We ran r²SCAN on the (1110) surface of TiNi6Pt4ZnAl8 (P4/mmm) (remark: on (1 1 10), C next to Ti, H to Pt and Ti) and found that its activation barrier E_a for CH₄(ads) dissociation calculated with the r2SCAN functional is 0.74 eV, its r2SCAN CH₄(g) dissociative chemisorption barrier is 0.45 eV and its r2SCAN TS energy for CH₄ dissociation relative to the gas-phase molecule and clean surface is 0.45 eV.

We ran HSE06 on SrAl₂Te₄ (I422) and found that its computed minimum direct band gap is 2.33 eV.